Simulation summary

[DFT (LDA)] NbRe2S3Se3 (space group P3m1): density of states within about 0.2 eV of the Fermi level = 0.853 states/eV per atom
[DFT-PBEsol] tetragonal PdHf₄ (space group I4/mmm, no. 139): volume = 19.9 Å³ per atom
[HISS] Cr3Hf2Ta3C8 (space group P2/m): density of states within about 0.4 eV of the Fermi level = 0.140 states/eV per atom, spin polarisation near the Fermi level = 29.12 %, largest spin moment on one atom = 2.553 μB
[MS0] cubic Li₆PO₅I (space group F-43m, no. 216), (001) in-plane biaxial strain of +2% (remark: doubtful): hole mass (harmonic mean over directions) = 3.160 m_e
[CHGNet 0.3.0 (machine-learned potential)] tetragonal Ga₄InHgSe₈ (space group P-42m, no. 111): volume = 27.3 Å³ per atom
[HLE17] rhombohedral ZnHgMg₂S₄ (space group R3m, no. 160): electron effective mass = 0.29 electron masses
[rVV10] monoclinic Zn₂MgCl₆ (space group C2/m, no. 12), (001) in-plane biaxial strain of -2.25%: energy relative to the unstrained cell = 3.761 meV/atom, mean in-plane stress, positive in tension = -1.214 GPa
[r²SCAN+D3(BJ)] ZnPb4SeTe4 (space group Imm2): calculated band gap = 0.52 eV